DFT results

Formula, System, Functional, Remark, Result
SiH₃N(CH₃)₂* dissociation into SiH₂N(CH₃)₂* and H* on the Si-terminated (112) surface of tetragonal WSi₂ with 14.5 preadsorbed F atoms per nm², periodic surface cell of 1.24 square nanometres, rev-vdW-DF2, "this method missed its lab check on clean surfaces' barriers; the layer has a lower arrangement that the search missed; the surface itself rearranges; the layer rearranges into a higher form than its reference, and a lower one may exist; may include a further rebuilding of the surface; any barrier to entering the layer is left out", energy of the transition state relative to the gas-phase reactant 0.10 eV
reaction Rh(C2H4)2(acac)* → Rh(C2H4)(acac)* + C2H4* on Rh(211) precovered with 7.9 NH per nm², "1.78 nm² cell, acac: acetylacetonate", RPBE//rev-vdW-DF2, "a lower path, on which other bonds change too, may exist", energy of the transition state relative to the gas-phase reactant 2.24 eV
reaction Ni(CH2CHCH2)(Cp)* → Ni(CH2CHCH2)* + (Cp)* on Ni-terminated δ-Ni2Si(100) (axes b < a < c) precovered with 2.9 N(CH3)2 per nm², periodic surface cell of 1.05 square nanometres, rev-vdW-DF2, "this method missed its lab check on clean surfaces' barriers; the barrier may be too high, as the path starts above the reactants' lowest state; the layer rearranges into a higher form than its reference, and a lower one may exist", energy of the transition state relative to the gas-phase reactant -0.32 eV
the reaction RuH2(PF3)4* → RuH2(PF3)3* + PF3* on Al-terminated RuAl(100) precovered with 1.9 CH3CH(CH2)CH3 per nm², 1.61 nm² cell, r²SCAN+rVV10//rev-vdW-DF2, the same calculation in rev-vdW-DF2 missed its lab check on clean surfaces' barriers; any barrier to entering the layer is left out; further bonds break past the saddle, energy of the transition state relative to the gas-phase reactant -0.12 eV
Cl loss from adsorbed SiHCl₃ to give SiHCl₂* and Cl* on the Co/Si termination of CoSi(100) after preadsorption of 3.4 CH₂CHCH₂/nm², periodic surface cell of 1.17 square nanometres, r²SCAN+rVV10//rev-vdW-DF2, "the same calculation in rev-vdW-DF2 missed its lab check on clean surfaces' barriers; the barrier may be too high, as the path starts above the reactants' lowest state; the layer rearranges into a higher form than its reference, and a lower one may exist; the barrier may be too low, as DFT didn't follow the whole path; the slab's lower magnetic state isn't used", "energy of the transition state relative to the gas-phase reactant -0.36 eV; energy of the transition state less that on the clean surface, both relative to the gas 0.91 eV"
the reaction HCOOH* → COOH* + H* on Mo(110) precovered with 3.6 PF3 per nm², 1.12 nm² cell, rev-vdW-DF2, this method missed its lab check on clean surfaces' barriers; any barrier to entering the layer is left out, energy of the transition state relative to the gas-phase reactant -1.41 eV
surface reaction SiH₂I₂(a) → SiH₂I(a) + I(a) on the Si termination of tetragonal MoSi₂(112) in the presence of 5.6 preadsorbed I atoms per nm², periodic surface cell of 1.24 square nanometres, RPBE//rev-vdW-DF2, "the barrier may be far too high, as the path may not begin at the reactant's lowest pose; the surface itself rearranges; the layer rearranges into a higher form than its reference, and a lower one may exist; the search may have missed a lower arrangement of the layer", energy of the transition state relative to the gas-phase reactant 2.70 eV
Co(CO)₃(NO)* → Co(CO)₂(NO)* + CO* on CH₃-precovered (4.4 nm⁻²) Al/Co-terminated CoAl(110), periodic surface cell of 0.91 square nanometres, r²SCAN+rVV10//rev-vdW-DF2, "the same calculation in rev-vdW-DF2 missed its lab check on clean surfaces' barriers; the saddle has no imaginary mode on a rigid slab; the layer rearranges into a higher form than its reference, and a lower one may exist; the slab's lower magnetic state isn't used; further bonds break past the saddle", "energy of the transition state relative to the gas-phase reactant -2.79 eV; energy of the transition state less that on the clean surface, both relative to the gas 0.33 eV"
reaction AlH3(N(CH3)3)* → AlH3* + N(CH3)3* on Al-terminated Al3Ti(110) precovered with 10.0 Cl per nm², periodic surface cell of 1.4 square nanometres, rev-vdW-DF2, "this method missed its lab check on clean surfaces' barriers; the layer has a lower arrangement that the search missed; the barrier may be too high, as the path starts above the reactants' lowest state; the saddle has no imaginary mode on a rigid slab; the surface itself rearranges; the layer rearranges into a higher form than its reference, and a lower one may exist; may include a further rebuilding of the surface", "energy of the transition state relative to the gas-phase reactant 0.57 eV; energy of the transition state less that on the clean surface, both relative to the gas 1.46 eV"
dissociation of adsorbed HCOOH into adsorbed HCOO and H on CH₂CHCH₂-precovered Ir(111) (2.9 CH₂CHCH₂ per nm²), periodic surface cell of 1.03 square nanometres, RPBE//rev-vdW-DF2, any barrier to entering the layer is left out, energy of the transition state relative to the gas-phase reactant 0.56 eV
surface step Ru(acac)3* → Ru(acac)2* + acac* on a slab of Ru(0001) carrying 5.7 preadsorbed NH per nm², "1.59 nm² cell, acac: acetylacetonate", RPBE//rev-vdW-DF2, "the barrier may be far too high, as the path may not begin at the reactant's lowest pose; any barrier to entering the layer is left out; DFT didn't follow the whole path", energy of the transition state relative to the gas-phase reactant 3.49 eV
Ti(CH₃)Cl₃* → TiCl₃* + CH₃* on C54-TiSi₂(111) (Si-terminated) with 3.7 N(CH₃)₂/nm² preadsorbed, periodic surface cell of 1.36 square nanometres, optB88-vdW//rev-vdW-DF2, "the same calculation in rev-vdW-DF2 missed its lab check on clean surfaces' barriers; the barrier may be far too high, as the path may not begin at the reactant's lowest pose; any barrier to entering the layer is left out", energy of the transition state relative to the gas-phase reactant 0.01 eV